{"compound": "Ni2AuPb", "space_group": "P4/mmm", "method": "rSCAN", "formation energy [eV per atom]": 0.17}
{"compound": "MgGa₂Te₄", "space_group": "I-4, no. 82", "method": "revPBE0", "calculated band gap [eV]": 2.97}
{"compound": "zinc-blende CdS", "space_group": "F-43m, no. 216", "method": "DFT-HSE06", "calculated band gap [eV]": 2.11, "experimental value": "band gap = 2.42 eV (sphalerite, 298 K)"}
{"compound": "Ca₅MgTe₆", "space_group": "P31m, no. 157", "method": "DFT-PBEsol", "mean electron effective mass [electron masses]": 0.50}